First-principles data

| compound | space group | system | functional | surface energy [J/m²] |
|---|---|---|---|---|
| ThOsSi$_3$ | I4mm | (1 0 3) surface plane | DFT (r2SCAN) | 1.81 |
| LaAlSi | P$\bar{6}$m2 | (0001) surface plane | DFT (r2SCAN) | 1.33 |
| K2CaRuH6 | Fm-3m | (100) surface | r²SCAN+rVV10 | 0.75 |
| Mo2N3 | C2/m | (100) surface | DFT (r2SCAN) | 2.65 |
| SrSnWO5 | Pnma | (001) surface | DFT (r2SCAN) | 0.24 |
| PtIn$_2$ | I4/mcm | (1 1 0) surface plane | DFT (PBE) | 0.62 |
| BaBe$_2$O$_3$ | Fddd | (0 0 1) surface plane | r²SCAN+rVV10 | 0.34 |
| Ca$_2$Pd$_3$Ga | R$\bar{3}$m | (01$\bar{1}$2) surface plane | DFT (r2SCAN) | 1.09 |